Relaxed structures from a DFT study of the reaction Ti* + 2 Ga(CH3)3(g) → [2 Ga in Ti's place, with 2 CH3 adsorbed]* + Ti(CH3)4(g) at a top Ti atom (originally bonded to 5 O) on bare anatase TiO2(101)

They can include metastable forms and reference structures, such as a clean host or a free molecule. Learned potentials proposed many of the starting structures, and made any amorphous part.

A slab (C2Ga2H6O128Ti63), relaxed in r2SCAN+rVV10 with the first 48 atoms held:
201
Lattice="12.7285 0 0 -3.7716 12.1569 0 0 0 32.5" pbc="T T F"
O 11.499 0.903 6
O 6.255 2.423 6
O 1.01 3.942 6
O 8.494 5.462 6
O 3.249 6.982 6
O -1.995 8.501 6
O 5.488 10.021 6
O 0.244 11.54 6
O 8.688 0.63 6.66
O 3.443 2.15 6.66
O 10.927 3.67 6.66
O 5.682 5.189 6.66
O 0.438 6.709 6.66
O 7.922 8.229 6.66
O 2.677 9.748 6.66
O -2.568 11.268 6.66
Ti 2.732 0.33 6.878
Ti 10.216 1.849 6.878
Ti 4.971 3.369 6.878
Ti -0.273 4.889 6.878
Ti 7.211 6.408 6.878
Ti 1.966 7.928 6.878
Ti 9.45 9.448 6.878
Ti 4.205 10.967 6.878
Ti 12.449 0.203 7.408
O 1.151 1.494 7.402
Ti 7.205 1.722 7.408
O 8.635 3.014 7.402
Ti 1.96 3.242 7.408
O 3.39 4.533 7.402
Ti 9.444 4.762 7.408
O -1.854 6.053 7.402
Ti 4.199 6.281 7.408
O 5.63 7.573 7.402
Ti -1.045 7.801 7.408
O 0.385 9.092 7.402
Ti 6.439 9.32 7.408
O 7.869 10.612 7.402
Ti 1.194 10.84 7.408
O 2.624 12.132 7.402
O 10.98 1.286 8.378
O 5.735 2.806 8.378
O 0.491 4.326 8.378
O 7.974 5.845 8.378
O 2.73 7.365 8.378
O -2.515 8.884 8.378
O 4.969 10.404 8.378
O -0.276 11.924 8.378
O 7.55 1.47 9.45
O 9.788 4.508 9.449
O 4.542 6.027 9.447
O -0.699 7.548 9.45
O 6.78 9.069 9.448
O -3.707 12.108 9.447
O 2.305 2.989 9.452
O 1.538 10.584 9.458
Ti 11.387 0.989 10.322
Ti 6.132 2.509 10.319
Ti 0.899 4.026 10.323
Ti 8.379 5.544 10.323
Ti 3.131 7.069 10.323
Ti -2.108 8.587 10.322
Ti 5.368 10.105 10.321
Ti 0.14 11.616 10.317
O 4.698 1.225 10.379
O -0.546 2.745 10.381
O 6.939 4.262 10.378
O 1.693 5.784 10.382
O 9.177 7.303 10.378
O 3.931 8.823 10.386
O -1.311 10.343 10.379
O 6.171 11.863 10.38
O 2.373 0.595 10.931
O 9.859 2.113 10.936
O 4.614 3.63 10.928
O -0.633 5.153 10.925
O 6.852 6.671 10.926
O 1.609 8.189 10.943
O 9.091 9.712 10.924
O 3.847 11.23 10.932
Ti 8.433 0.822 10.982
Ti 3.181 2.334 10.993
Ti 10.671 3.864 10.988
Ti 5.424 5.381 10.98
Ti 0.176 6.9 10.991
Ti 7.666 8.42 10.98
Ti 2.423 9.937 11.024
Ti -2.822 11.46 10.983
O 12.244 0.357 11.843
O 6.992 1.876 11.847
O 1.751 3.397 11.849
O 9.235 4.913 11.845
O 3.995 6.435 11.842
O -1.255 7.955 11.844
O 6.228 9.475 11.845
O 0.98 11.004 11.849
O 8.006 8.167 12.941
O 8.766 0.566 12.954
O 3.53 2.091 12.963
O 11.02 3.619 12.958
O 5.762 5.122 12.951
O 0.507 6.634 12.959
O 2.755 9.704 12.975
O -2.485 11.205 12.952
Ti 12.594 0.111 13.809
Ti 7.322 1.632 13.791
Ti 2.097 3.144 13.815
Ti 9.577 4.659 13.813
Ti 4.326 6.176 13.804
Ti -0.907 7.704 13.815
Ti 6.571 9.222 13.801
Ti 1.343 10.732 13.804
O 5.908 0.336 13.879
O 0.668 1.855 13.871
O 8.147 3.368 13.866
O 2.905 4.887 13.874
O 10.397 6.403 13.872
O 5.146 7.93 13.888
O -0.105 9.454 13.863
O 7.385 10.971 13.867
O 11.071 1.227 14.391
O 5.827 2.739 14.433
O 0.582 4.259 14.44
O 8.062 5.778 14.397
O 2.808 7.294 14.367
O -2.426 8.817 14.414
O 5.07 10.339 14.441
O -0.195 11.864 14.421
Ti 4.375 1.448 14.494
Ti -0.861 2.98 14.482
Ti 6.619 4.501 14.474
Ti 1.377 6.02 14.485
Ti 8.869 7.533 14.455
Ti -1.622 10.579 14.473
Ti 5.87 12.091 14.458
Ti 3.643 9.027 14.555
O 5.21 5.531 15.348
O 7.466 8.568 15.333
O -3.034 11.623 15.349
O 8.223 0.982 15.352
O 2.969 2.5 15.358
O 10.445 3.995 15.359
O -0.022 7.073 15.357
O 2.168 10.109 15.368
O 4.766 1.16 16.442
O -0.465 2.66 16.432
O 7.047 4.23 16.419
O 1.798 5.752 16.43
O 9.265 7.211 16.4
O 3.901 8.738 16.404
O -1.232 10.272 16.419
O 6.3 11.877 16.416
Ti 8.5 0.735 17.305
Ti 2.547 9.848 17.322
O 3.31 11.625 17.325
O 1.879 0.951 17.4
Ti 3.302 2.263 17.395
Ti 10.809 3.754 17.402
O 4.129 4.003 17.399
Ti 5.552 5.281 17.391
O -1.11 5.498 17.387
Ti 0.316 6.794 17.4
O 6.34 7.047 17.408
Ti 7.805 8.318 17.351
O 8.604 10.08 17.365
Ti -2.689 11.368 17.393
O 9.387 2.433 17.458
O 1.142 8.545 17.463
Ti 0.31 2.114 17.933
Ti 7.797 3.648 17.917
Ti 2.566 5.188 17.935
Ti 10.031 6.671 17.906
Ga 4.842 8.157 17.906
Ti -0.464 9.709 17.915
Ti 7.036 11.209 17.879
Ti 5.514 0.598 17.955
O 6.35 9.428 18.045
O 7.071 1.826 18.088
O 1.832 3.339 18.14
O 9.329 4.847 18.143
O -1.174 7.887 18.127
O 1.045 10.936 18.115
O 12.312 0.286 18.179
O 4.067 6.372 18.168
O 4.242 1.571 18.816
O 11.762 3.068 18.814
O 6.511 4.565 18.8
O 1.246 6.087 18.813
O 8.758 7.628 18.775
O 3.67 9.374 18.806
O -1.746 10.654 18.799
O 5.557 11.943 18.803
Ga 4.421 10.735 20.01
H 6.829 0.769 20.278
H 1.961 11.505 20.309
H 6.488 9.312 20.64
C 2.942 11.888 20.601
C 5.713 9.856 21.18
H 2.937 11.918 21.693
H 5.192 9.147 21.827
H 6.195 10.595 21.823

A slab (C2Ga2H6O128Ti63), relaxed in r2SCAN+rVV10 with the first 48 atoms held:
201
Lattice="12.7285 0 0 -3.7716 12.1569 0 0 0 32.5" pbc="T T F"
O 11.499 0.903 6
O 6.255 2.423 6
O 1.01 3.942 6
O 8.494 5.462 6
O 3.249 6.982 6
O -1.995 8.501 6
O 5.488 10.021 6
O 0.244 11.54 6
O 8.688 0.63 6.66
O 3.443 2.15 6.66
O 10.927 3.67 6.66
O 5.682 5.189 6.66
O 0.438 6.709 6.66
O 7.922 8.229 6.66
O 2.677 9.748 6.66
O -2.568 11.268 6.66
Ti 2.732 0.33 6.878
Ti 10.216 1.849 6.878
Ti 4.971 3.369 6.878
Ti -0.273 4.889 6.878
Ti 7.211 6.408 6.878
Ti 1.966 7.928 6.878
Ti 9.45 9.448 6.878
Ti 4.205 10.967 6.878
Ti 12.449 0.203 7.408
O 1.151 1.494 7.402
Ti 7.205 1.722 7.408
O 8.635 3.014 7.402
Ti 1.96 3.242 7.408
O 3.39 4.533 7.402
Ti 9.444 4.762 7.408
O -1.854 6.053 7.402
Ti 4.199 6.281 7.408
O 5.63 7.573 7.402
Ti -1.045 7.801 7.408
O 0.385 9.092 7.402
Ti 6.439 9.32 7.408
O 7.869 10.612 7.402
Ti 1.194 10.84 7.408
O 2.624 12.132 7.402
O 10.98 1.286 8.378
O 5.735 2.806 8.378
O 0.491 4.326 8.378
O 7.974 5.845 8.378
O 2.73 7.365 8.378
O -2.515 8.884 8.378
O 4.969 10.404 8.378
O -0.276 11.924 8.378
O 9.788 4.508 9.449
O 4.542 6.028 9.447
O 6.78 9.068 9.448
O -3.706 12.108 9.447
O 7.549 1.47 9.451
O 2.305 2.989 9.452
O -0.699 7.549 9.45
O 1.539 10.585 9.459
Ti 11.389 0.989 10.323
Ti 6.135 2.507 10.319
Ti 0.9 4.026 10.323
Ti 8.38 5.544 10.323
Ti 3.134 7.067 10.322
Ti -2.106 8.587 10.322
Ti 5.371 10.104 10.321
Ti 0.143 11.616 10.316
O 4.7 1.225 10.38
O -0.544 2.745 10.381
O 6.94 4.261 10.379
O 1.695 5.784 10.382
O 9.179 7.302 10.378
O 3.932 8.823 10.386
O -1.31 10.342 10.379
O 6.172 11.863 10.38
O 2.373 0.595 10.93
O 9.86 2.113 10.935
O 4.614 3.631 10.928
O -0.632 5.153 10.925
O 6.853 6.67 10.926
O 1.61 8.189 10.942
O 9.092 9.712 10.924
O 3.848 11.231 10.931
Ti 8.434 0.819 10.984
Ti 3.182 2.334 10.994
Ti 10.671 3.862 10.987
Ti 5.425 5.378 10.982
Ti 0.178 6.898 10.992
Ti 7.668 8.418 10.98
Ti 2.424 9.934 11.025
Ti -2.821 11.46 10.983
O 12.245 0.358 11.842
O 6.993 1.875 11.848
O 1.752 3.396 11.849
O 9.236 4.912 11.846
O 3.996 6.434 11.842
O -1.254 7.955 11.846
O 6.229 9.473 11.846
O 0.981 11.004 11.849
O 8.008 8.166 12.941
O 8.767 0.565 12.954
O 3.532 2.091 12.963
O 11.021 3.618 12.958
O 5.764 5.121 12.951
O 0.509 6.633 12.958
O 2.756 9.704 12.974
O -2.484 11.204 12.952
Ti 12.596 0.111 13.809
Ti 7.323 1.632 13.792
Ti 2.098 3.144 13.816
Ti 9.578 4.658 13.813
Ti 4.327 6.175 13.804
Ti -0.906 7.704 13.814
Ti 6.572 9.222 13.802
Ti 1.343 10.731 13.804
O 5.909 0.335 13.881
O 0.67 1.854 13.872
O 8.149 3.367 13.867
O 2.907 4.885 13.876
O 10.398 6.402 13.872
O 5.148 7.928 13.888
O -0.103 9.453 13.863
O 7.387 10.971 13.868
O 11.072 1.227 14.391
O 5.828 2.738 14.433
O 0.583 4.258 14.44
O 8.063 5.777 14.398
O 2.809 7.293 14.367
O -2.425 8.816 14.414
O 5.071 10.338 14.441
O -0.194 11.863 14.421
Ti 4.377 1.447 14.494
Ti -0.861 2.98 14.482
Ti 6.619 4.5 14.476
Ti 1.377 6.019 14.486
Ti 8.87 7.532 14.456
Ti -1.622 10.579 14.474
Ti 5.872 12.091 14.459
Ti 3.645 9.026 14.554
O 5.212 5.529 15.348
O 7.467 8.568 15.333
O -3.033 11.621 15.349
O 8.225 0.981 15.352
O 2.971 2.499 15.359
O 10.447 3.994 15.359
O -0.021 7.071 15.357
O 2.171 10.107 15.367
O 4.77 1.16 16.442
O -0.463 2.659 16.432
O 7.049 4.226 16.421
O 1.801 5.751 16.43
O 9.267 7.21 16.401
O 3.903 8.736 16.405
O -1.231 10.271 16.42
O 6.302 11.875 16.415
Ti 8.502 0.733 17.304
Ti 2.549 9.847 17.321
O 3.312 11.623 17.323
O 1.881 0.95 17.399
Ti 3.304 2.262 17.395
Ti 10.81 3.753 17.401
O 4.13 4.002 17.398
Ti 5.554 5.28 17.394
O -1.109 5.497 17.386
Ti 0.318 6.793 17.4
O 6.342 7.045 17.408
Ti 7.807 8.317 17.353
O 8.607 10.078 17.366
Ti -2.687 11.367 17.396
O 9.388 2.432 17.457
O 1.145 8.544 17.464
Ti 0.311 2.114 17.933
Ti 7.798 3.645 17.918
Ti 2.567 5.187 17.935
Ti 10.033 6.67 17.907
Ga 4.843 8.156 17.907
Ti -0.461 9.708 17.916
Ti 7.039 11.207 17.879
Ti 5.517 0.598 17.954
O 6.351 9.427 18.046
O 7.073 1.823 18.093
O 1.833 3.338 18.139
O 9.33 4.845 18.143
O -1.172 7.886 18.127
O 1.046 10.936 18.112
O 12.315 0.286 18.178
O 4.069 6.371 18.169
O 4.243 1.569 18.815
O 11.763 3.068 18.813
O 6.513 4.565 18.802
O 1.247 6.087 18.812
O 8.758 7.626 18.776
O 3.671 9.374 18.806
O -1.744 10.654 18.801
O 5.561 11.942 18.802
Ga 4.424 10.734 20.009
H 1.974 11.584 20.246
H 6.901 0.793 20.362
H 6.419 9.213 20.643
C 2.958 11.899 20.605
C 5.719 9.856 21.177
H 6.293 10.607 21.724
H 2.896 11.845 21.695
H 5.191 9.246 21.912

A slab (C2Ga2H6O128Ti63), relaxed in r2SCAN+rVV10 with the first 48 atoms held:
201
Lattice="12.7285 0 0 -3.7716 12.1569 0 0 0 32.5" pbc="T T F"
O 11.499 0.903 6
O 6.255 2.423 6
O 1.01 3.942 6
O 8.494 5.462 6
O 3.249 6.982 6
O -1.995 8.501 6
O 5.488 10.021 6
O 0.244 11.54 6
O 8.688 0.63 6.66
O 3.443 2.15 6.66
O 10.927 3.67 6.66
O 5.682 5.189 6.66
O 0.438 6.709 6.66
O 7.922 8.229 6.66
O 2.677 9.748 6.66
O -2.568 11.268 6.66
Ti 2.732 0.33 6.878
Ti 10.216 1.849 6.878
Ti 4.971 3.369 6.878
Ti -0.273 4.889 6.878
Ti 7.211 6.408 6.878
Ti 1.966 7.928 6.878
Ti 9.45 9.448 6.878
Ti 4.205 10.967 6.878
Ti 12.449 0.203 7.408
O 1.151 1.494 7.402
Ti 7.205 1.722 7.408
O 8.635 3.014 7.402
Ti 1.96 3.242 7.408
O 3.39 4.533 7.402
Ti 9.444 4.762 7.408
O -1.854 6.053 7.402
Ti 4.199 6.281 7.408
O 5.63 7.573 7.402
Ti -1.045 7.801 7.408
O 0.385 9.092 7.402
Ti 6.439 9.32 7.408
O 7.869 10.612 7.402
Ti 1.194 10.84 7.408
O 2.624 12.132 7.402
O 10.98 1.286 8.378
O 5.735 2.806 8.378
O 0.491 4.326 8.378
O 7.974 5.845 8.378
O 2.73 7.365 8.378
O -2.515 8.884 8.378
O 4.969 10.404 8.378
O -0.276 11.924 8.378
O 7.548 1.469 9.448
O 9.79 4.51 9.446
O 4.544 6.031 9.45
O 6.781 9.066 9.449
O 2.302 2.988 9.451
O -0.7 7.547 9.452
O 1.538 10.584 9.454
O -3.707 12.108 9.45
Ti 11.387 0.984 10.323
Ti 6.137 2.506 10.321
Ti 0.895 4.029 10.319
Ti 8.38 5.551 10.322
Ti 3.128 7.074 10.318
Ti -2.108 8.587 10.322
Ti 5.368 10.104 10.322
Ti 0.145 11.608 10.318
O 4.697 1.225 10.377
O -0.543 2.745 10.38
O 6.939 4.266 10.376
O 1.694 5.783 10.382
O 9.178 7.304 10.378
O 3.934 8.82 10.388
O -1.314 10.342 10.38
O 6.172 11.862 10.382
O 2.372 0.594 10.938
O 9.858 2.115 10.925
O 4.614 3.632 10.922
O -0.631 5.152 10.929
O 6.854 6.671 10.937
O 1.608 8.188 10.935
O 9.091 9.711 10.923
O 3.848 11.229 10.932
Ti 8.431 0.823 10.985
Ti 3.187 2.328 10.981
Ti 10.669 3.859 10.981
Ti 5.427 5.376 10.977
Ti 0.176 6.901 10.995
Ti 7.664 8.424 10.985
Ti 2.422 9.939 11.033
Ti -2.821 11.461 10.99
O 12.242 0.36 11.848
O 6.994 1.882 11.845
O 1.753 3.4 11.85
O 9.24 4.915 11.841
O 3.989 6.432 11.847
O -1.256 7.954 11.847
O 6.229 9.471 11.844
O 0.979 10.999 11.842
O 8.774 0.576 12.946
O 3.539 2.105 12.955
O 11.014 3.609 12.953
O 5.757 5.114 12.95
O 0.517 6.641 12.966
O 8.014 8.181 12.954
O 2.748 9.691 12.969
O -2.497 11.191 12.957
Ti 12.589 0.101 13.816
Ti 7.34 1.623 13.808
Ti 2.083 3.155 13.789
Ti 9.586 4.676 13.806
Ti 4.315 6.201 13.782
Ti -0.91 7.707 13.816
Ti 6.566 9.217 13.808
Ti 1.357 10.708 13.825
O 5.909 0.339 13.861
O 0.668 1.856 13.869
O 8.149 3.375 13.866
O 2.906 4.888 13.89
O 10.391 6.413 13.871
O 5.147 7.922 13.887
O -0.107 9.447 13.867
O 7.394 10.963 13.879
O 11.072 1.22 14.412
O 0.582 4.257 14.431
O 8.063 5.787 14.377
O 2.813 7.294 14.405
O -2.424 8.816 14.446
O 5.059 10.344 14.384
O -0.201 11.864 14.38
Ti 4.39 1.428 14.454
O 5.838 2.733 14.476
Ti -0.867 2.974 14.473
Ti 6.634 4.493 14.451
Ti 1.374 6.02 14.499
Ti 8.86 7.544 14.478
Ti -1.616 10.582 14.478
Ti 5.862 12.085 14.463
Ti 3.634 9.048 14.592
O 8.226 0.972 15.337
O 5.219 5.536 15.349
O 2.969 2.484 15.355
O 10.462 4.022 15.351
O -0.038 7.06 15.36
O 7.444 8.559 15.355
O 2.175 10.112 15.363
O -3.02 11.634 15.358
O 4.713 1.068 16.416
O -0.471 2.666 16.425
O 7.093 4.31 16.418
O 1.767 5.742 16.446
O 9.241 7.202 16.426
O 3.986 8.804 16.411
O -1.196 10.305 16.428
O 6.253 11.783 16.405
Ti 3.276 2.285 17.294
O 4.087 4.018 17.308
Ti 5.489 5.302 17.29
Ti 8.563 0.718 17.357
O 9.36 2.494 17.373
Ti 10.814 3.773 17.393
O -1.133 5.506 17.407
Ti 0.302 6.824 17.395
Ti 7.804 8.334 17.392
O 1.105 8.556 17.43
O 8.619 10.063 17.371
Ti -2.69 11.35 17.396
O 3.345 11.611 17.397
O 1.928 0.945 17.455
O 6.345 7.023 17.476
Ti 2.604 9.793 17.475
Ti 5.562 0.553 17.876
Ti 0.296 2.098 17.921
Ti 7.818 3.632 17.875
Ti 10.021 6.678 17.93
Ga 4.857 8.167 17.949
Ti -0.446 9.728 17.93
Ti 7.01 11.218 17.915
O 7.085 1.82 18.04
Ti 2.529 5.193 17.963
O 12.334 0.287 18.137
O 1.829 3.328 18.096
O 4.06 6.355 18.097
O -1.191 7.902 18.125
O 6.35 9.434 18.142
O 9.301 4.848 18.191
O 1.059 10.962 18.214
O 9.513 0.046 18.778
O 4.449 1.791 18.799
O 11.758 3.057 18.803
O 6.323 4.333 18.802
O 1.226 6.114 18.821
O 8.759 7.64 18.808
O 3.513 9.138 18.826
O -1.761 10.641 18.808
Ga 5.203 3.195 20.021
H 2.727 3.916 20.282
H 3.804 5.352 20.32
H 7.275 1.77 20.643
C 3.696 4.304 20.608
C 6.465 2.262 21.182
H 3.665 4.295 21.7
H 5.936 1.503 21.763
H 6.904 2.969 21.888

A slab (C2Ga2H6O128Ti63), relaxed in r2SCAN+rVV10 with the first 48 atoms held:
201
Lattice="12.7285 0 0 -3.7716 12.1569 0 0 0 32.5" pbc="T T F"
O 11.499 0.903 6
O 6.255 2.423 6
O 1.01 3.942 6
O 8.494 5.462 6
O 3.249 6.982 6
O -1.995 8.501 6
O 5.488 10.021 6
O 0.244 11.54 6
O 8.688 0.63 6.66
O 3.443 2.15 6.66
O 10.927 3.67 6.66
O 5.682 5.189 6.66
O 0.438 6.709 6.66
O 7.922 8.229 6.66
O 2.677 9.748 6.66
O -2.568 11.268 6.66
Ti 2.732 0.33 6.878
Ti 10.216 1.849 6.878
Ti 4.971 3.369 6.878
Ti -0.273 4.889 6.878
Ti 7.211 6.408 6.878
Ti 1.966 7.928 6.878
Ti 9.45 9.448 6.878
Ti 4.205 10.967 6.878
Ti 12.449 0.203 7.408
O 1.151 1.494 7.402
Ti 7.205 1.722 7.408
O 8.635 3.014 7.402
Ti 1.96 3.242 7.408
O 3.39 4.533 7.402
Ti 9.444 4.762 7.408
O -1.854 6.053 7.402
Ti 4.199 6.281 7.408
O 5.63 7.573 7.402
Ti -1.045 7.801 7.408
O 0.385 9.092 7.402
Ti 6.439 9.32 7.408
O 7.869 10.612 7.402
Ti 1.194 10.84 7.408
O 2.624 12.132 7.402
O 10.98 1.286 8.378
O 5.735 2.806 8.378
O 0.491 4.326 8.378
O 7.974 5.845 8.378
O 2.73 7.365 8.378
O -2.515 8.884 8.378
O 4.969 10.404 8.378
O -0.276 11.924 8.378
O 7.547 1.472 9.449
O 9.786 4.51 9.448
O -0.704 7.549 9.448
O 1.537 10.588 9.448
O 2.305 2.986 9.456
O 4.545 6.027 9.45
O 6.785 9.067 9.451
O -3.703 12.107 9.456
Ti 11.393 0.986 10.326
Ti 6.138 2.508 10.32
Ti 0.9 4.021 10.326
Ti 8.377 5.548 10.321
Ti 3.135 7.063 10.322
Ti -2.111 8.589 10.32
Ti 5.38 10.106 10.322
Ti 0.132 11.624 10.305
O 4.696 1.226 10.379
O -0.543 2.743 10.382
O 6.935 4.266 10.378
O 1.695 5.78 10.383
O 9.175 7.306 10.378
O 3.936 8.821 10.38
O -1.313 10.345 10.38
O 6.176 11.862 10.383
O 2.374 0.593 10.943
O 9.859 2.114 10.924
O 4.612 3.632 10.936
O -0.632 5.151 10.925
O 6.853 6.672 10.941
O 1.608 8.189 10.922
O 9.093 9.713 10.936
O 3.849 11.232 10.922
Ti 8.431 0.82 10.986
Ti 3.183 2.338 11.001
Ti 10.666 3.859 10.984
Ti 5.423 5.379 10.992
Ti 0.178 6.895 10.985
Ti 7.665 8.42 10.993
Ti 2.431 9.927 10.998
Ti -2.823 11.461 11.002
O 6.992 1.881 11.843
O 9.234 4.917 11.842
O 3.992 6.435 11.846
O -1.259 7.957 11.843
O 6.231 9.474 11.846
O 0.979 10.999 11.835
O 12.246 0.359 11.854
O 1.752 3.392 11.854
O 8.769 0.578 12.945
O 0.512 6.647 12.945
O 2.753 9.692 12.944
O 3.534 2.092 12.977
O 11.007 3.612 12.953
O 5.758 5.118 12.963
O 8.012 8.178 12.963
O -2.485 11.199 12.977
Ti 12.594 0.104 13.827
Ti 7.326 1.633 13.802
Ti 2.099 3.136 13.826
Ti 9.568 4.671 13.806
Ti 4.325 6.175 13.815
Ti -0.923 7.712 13.801
Ti 6.578 9.234 13.815
Ti 1.319 10.749 13.752
O 5.9 0.342 13.862
O 0.67 1.85 13.887
O 8.135 3.383 13.863
O 2.903 4.885 13.877
O 10.374 6.421 13.863
O 5.145 7.93 13.879
O -0.113 9.458 13.862
O 7.389 10.974 13.877
O 11.069 1.224 14.418
O 0.577 4.259 14.418
O 8.055 5.786 14.419
O 2.809 7.298 14.386
O 5.056 10.348 14.386
O -0.194 11.864 14.422
Ti 4.379 1.452 14.512
O 5.826 2.737 14.467
Ti -0.869 2.984 14.477
Ti 6.616 4.502 14.491
Ti 1.371 6.016 14.467
Ti 8.855 7.541 14.491
O -2.421 8.818 14.467
Ti 3.65 9.032 14.502
Ti -1.623 10.58 14.512
Ti 5.856 12.103 14.467
O 8.22 0.993 15.333
O 10.45 4.021 15.345
O -0.046 7.048 15.333
O 2.174 10.12 15.313
O 2.976 2.498 15.375
O 5.202 5.542 15.358
O 7.442 8.583 15.358
O -3.038 11.612 15.375
O -0.469 2.689 16.426
O 7.028 4.243 16.437
O 1.775 5.747 16.412
O 9.224 7.223 16.437
O 3.953 8.809 16.4
O 6.231 11.796 16.412
O 4.759 1.113 16.471
O -1.187 10.319 16.471
Ti 2.545 9.845 17.197
O 1.071 8.592 17.331
O 3.305 11.625 17.332
Ti 8.536 0.739 17.355
O 1.877 0.96 17.425
Ti 3.299 2.257 17.424
O 9.347 2.489 17.382
Ti 10.786 3.773 17.389
O 4.114 4.01 17.409
Ti 5.53 5.306 17.409
O -1.142 5.528 17.382
Ti 0.289 6.82 17.355
O 6.296 7.083 17.439
Ti 7.766 8.342 17.408
O 8.583 10.076 17.409
Ti -2.712 11.374 17.425
Ti 0.292 2.128 17.929
Ti 7.776 3.663 17.934
Ti 2.538 5.197 17.923
Ti 10 6.682 17.935
Ti 6.982 11.231 17.924
Ti 5.556 0.621 17.983
Ga 4.788 8.194 17.965
Ti -0.481 9.703 17.982
O 7.058 1.832 18.146
O -1.192 7.909 18.145
O 12.307 0.306 18.153
O 1.821 3.348 18.153
O 9.31 4.861 18.169
O 4.034 6.383 18.17
O 6.293 9.45 18.17
O 1.145 10.876 18.378
O 9.469 0.049 18.78
O 4.25 1.569 18.84
O 11.731 3.077 18.801
O 6.489 4.594 18.814
O 1.225 6.134 18.78
O 8.731 7.636 18.814
O 3.391 9.222 18.801
O -1.773 10.669 18.839
Ga 2.208 10.09 20.076
H 0.894 7.889 20.283
H 3.906 12.014 20.277
H 6.051 0.385 20.802
C 0.887 8.85 20.796
H -0.12 9.281 20.77
C 3 11.716 20.804
H 1.108 8.669 21.851
H 3.262 11.546 21.85
